K4AuI3 (#65) by G0W0 with spin-orbit coupling -> calculated band gap 5.4 eV
CaWON2 (#33) by r2SCAN meta-GGA -> calculated band gap 1.1 eV
Be2SnGeP4 (#82) by HSE06 hybrid DFT -> calculated band gap 1.6 eV
InSbS3 (#62) by HSE06 hybrid DFT -> calculated band gap 2.1 eV